{"formula": "orthorhombic Ni₃Sn₂", "xc": "r2SCAN", "E_f [eV per atom]": -0.21, "experiment": "Ni3Sn2 (γ): formation enthalpy -192.3 kJ/mol"}
{"formula": "orthorhombic ZnGeN2", "sg": "Pna21", "xc": "r2SCAN", "shear modulus [GPa]": 104, "Young's modulus of elasticity [GPa]": 262}
{"formula": "chalcopyrite LiInTe₂", "xc": "evGW0 from r²SCAN", "minimum vertical QP gap in eigenvalue-only self-consistent GW with fixed W (evGW0) [eV]": 2.81, "experiment": "band gap 1.5 eV (tetragonal, direct)"}
{"formula": "BiTeO₄", "sg": "Cc, no. 9", "xc": "G0W0@r²SCAN, before the exciton", "calculated fundamental gap from G0W0 without electron–hole interaction [eV]": 4.22}
{"formula": "LaHfRh", "sg": "P4/nmm", "xc": "r²SCAN+rVV10", "shear modulus [GPa]": 20, "Young's modulus of elasticity [GPa]": 57}
{"formula": "(110) PtInGe surface", "sg": "F4̄3m, no. 216", "xc": "r²SCAN+rVV10", "electron work function [eV]": 4.64}
{"formula": "(100) TiCu₃Zn surface", "sg": "Cmcm, no. 63", "xc": "r2SCAN", "E_surf [J/m^2]": 1.75}
{"formula": "Fe₉O₁₀", "sg": "P1̄, no. 2", "xc": "r²SCAN+U", "bulk elastic modulus [GPa]": 165}